## bare Rh(111), surface Rh atom (bonded to 9 Rh, and to Cl and Mo of the adsorbate; 0.1 Å above the adsorbate-free surface's top heavy atom) beside reacted MoOCl4 (split into Cl2MoO (on Rh) and 2 × Cl (on Rh)), coverage 1.01 per nm²
r2SCAN+rVV10 results
remark: other products may be lower
shortest Rh–Rh bond length: 2.63 angstrom
Rh-Rh bond length (max): 2.81 angstrom
Rh–Cl bond length to the adsorbate: 2.44 angstrom
Rh–Mo bond length to the adsorbate: 2.65 angstrom